Simulation summary

UPt2Ga (space group P63/mmc) by r²SCAN -> density ρ 15.18 g/cm³, energy above the lowest-energy combination of other phases -28 meV per atom, cohesive energy 5.81 eV/atom, total DOS at the Fermi energy 0.69 per eV per atom
Mg6AuIn3 (space group P21/m) by r²SCAN -> density ρ 5.30 g/cm³, energy above the lowest-energy combination of other phases 36 meV per atom, cohesive energy 2.31 eV/atom, total DOS at the Fermi energy 0.35 per eV per atom
Y5BiTe5 (space group Cm) by r2SCAN+rVV10 -> density ρ 6.20 g/cm³, energy above the lowest-energy combination of other phases 10 meV per atom, cohesive energy 4.91 eV/atom, total DOS at the Fermi energy 0.37 per eV per atom
Ni32B24N (space group C2), non-spin-polarized by r²SCAN -> density ρ 7.56 g/cm³, cohesive energy 5.53 eV/atom, total DOS at the Fermi energy 0.384 per eV per atom
Sr4TiN4 (space group P-1) by r²SCAN -> density ρ 4.56 g/cm³, energy above the lowest-energy combination of other phases -9 meV per atom, cohesive energy 4.59 eV/atom
CsCuSe4 (space group P212121) by r2SCAN+rVV10 -> density ρ 4.95 g/cm³, energy above the lowest-energy combination of other phases -1 meV per atom, cohesive energy 3.12 eV/atom
Sr5Ti5O13 (space group P4/m) by r²SCAN -> density ρ 4.94 g/cm³, energy above the lowest-energy combination of other phases 48 meV per atom, cohesive energy 6.25 eV/atom, total DOS at the Fermi energy 0.16 per eV per atom
LaMgAg (space group P-62m) by r²SCAN -> density ρ 5.70 g/cm³, energy above the lowest-energy combination of other phases -16 meV per atom, cohesive energy 3.11 eV/atom, total DOS at the Fermi energy 1.04 per eV per atom